Simulation summary

Within GGA-PBEsol, interstitial F at the (211) twin boundary in C11b MoSi2 (area per solute atom of 0.85 nm²) (remark: not checked against measurements) is found to have a Rice-Wang change in the work of separation per solute atom (negative if embrittling) (solute left where the cleavage finds it) of -3.60 eV.

B in an interstitial position in tetragonal ZrO2 was studied in HSE (remark: a lower state may be missing; this method missed its lab check), where its highest stable charge equals 3 e and its lowest stable charge equals -1 e.